1. K2MgGeO4 in I-4: r2SCAN static dielectric constant 8
2. Mg3Zn2S3Se2 in R3m, rhombohedral, on the lattice of Cd3Zn2S3Se2: r2SCAN static dielectric constant 8
3. rock-salt MgSe in Fm-3m: PBEsol+D4 static dielectric constant 16
4. Ag2SiS3 in Cmc21: PBEsol static dielectric constant 10
5. NaYOsH6 in F-43m, cubic: PBEsol+D3(BJ) static dielectric constant 11
6. NaSrCaInBr6 in R3: PBEsol static dielectric constant 9
7. CsAcSeTe in R3m, rhombohedral: PBEsol static dielectric constant 12
8. FrRb3Te2 in P-4m2: r2SCAN static dielectric constant 6
9. SrBeAsH in P3m1, trigonal: PBEsol static dielectric constant 14
10. Sr2SnO4 in Cmce, orthorhombic: r2SCAN static dielectric constant 18
11. Sc2GaAl2N5 in R3m: PBEsol static dielectric constant 38
12. BeCN2 in I-4m2, tetragonal: r2SCAN static dielectric constant 6
13. Hg2MoWO8 in C2, monoclinic: PBEsol static dielectric constant 13
14. FrRbNa2OBr2 in I4mm, tetragonal: r2SCAN static dielectric constant 7
15. Cd2Zr3O8 in C2/m, monoclinic: PBEsol static dielectric constant 19
16. BeZnCd4S6 in Cm, monoclinic: r2SCAN static dielectric constant 9